DFT results

Formula & Symmetry & Case & Method & Remark & Result & measured \\
\hline
InSbTe$_{2}$Se & - & ultrathin sheet & PBEsol & - & mixing enthalpy ΔH$_{mix}$ with respect to InSbSe$_{3}$ and InSbTe$_{3}$ in the same 2D structure 2.917 meV/atom & - \\
B20 MnSi & P213 & (001) surface, 6.7 Å film & PBEsol & - & E$_{surf}$ 2.5 J/m2 & - \\
rhombohedral MgZnSiGeO$_{6}$ & R3 & - & GW (G₀W₀@PBE) & - & calculated band-gap energy 5.6 eV & - \\
3R-MoSSe & R3m & sheet, 3 layers & r2SCAN & doubtful & CBM depth below vacuum 5.6 eV & - \\
trigonal Au$_{2}$ZnSiO$_{4}$ & P$\bar{3}$m1 & neutral oxygen vacancy defect ($\mathrm{Vac_{O}}$) (3-fold site), 32-atom cell, from the pure elements & r²SCAN+D4 & doubtful: it includes the strain energy of another functional's geometry & defect formation enthalpy ΔH$_{f}$ 6.8 eV & - \\
tetragonal ordered Sn$_{0.5}$Si$_{0.5}$O$_{2}$ & P$\bar{4}$2$_{1}$m & niobium substitutional on tin ($\mathrm{Nb_{Sn}}$), 1 in 4 & PBEsol & - & a-axis length 4.457 Å; length of lattice vector c 5.959 Å; average of the 6 shortest interatomic distances from the doping site 2.028 Å; relative change in volume per atom -0.417 % & - \\
trigonal YAl$_{3}$N$_{4}$ & P3m1 & (11$\bar{2}$0) surface plane, 4.9 Å film & HSE06 & - & ionization potential 5.0 eV & - \\
cubic LiCdPtSn & F$\bar{4}$3m & neutral platinum vacancy defect ($\mathrm{Vac_{Pt}}$), 32-atom cell & r2SCAN & - & average DOS within approximately ±0.4 eV of the Fermi level 0.248 states/eV per atom & - \\
HfTiSi4 & Amm2 & (010) surface, 3.6 Å film & PBE & - & electron work function 4.5 eV & - \\
monoclinic Zr$_{2}$TiSi$_{3}$O$_{12}$ & P2 & - & PBEsol & doubtful: it includes the strain energy of another functional's geometry & formation energy per atom -3.0 eV per atom & - \\
orthorhombic NiFe & Pmma & (001) surface plane, 12.9 Å film & PBEsol & - & average nearest-neighbor distance 2.444 Å; height difference between the highest and lowest nuclei in the film 11.26 Å; min. internuclear distance 2.413 Å & - \\
MgO & - & - & r2SCAN & - & K$_{0}$ 167 GPa & bulk modulus 160.3 GPa (ground-state structure, not zinc-blende) \\